Calculated properties

CsSc20S22 (space group Pmm2, orthorhombic) / r2SCAN+rVV10 / mean atomic volume 19.3 Å³/atom
Li4Mg3Zn9In4S20 (space group P1, triclinic) / r2SCAN+rVV10 / mean atomic volume 21.0 Å³/atom
Ta36InSi17C18 (space group R3m, rhombohedral) / DFT-r2SCAN / mean atomic volume 13.8 Å³/atom
BiAlO3 (space group Pcca, orthorhombic) / DFT-r2SCAN / mean atomic volume 13.3 Å³/atom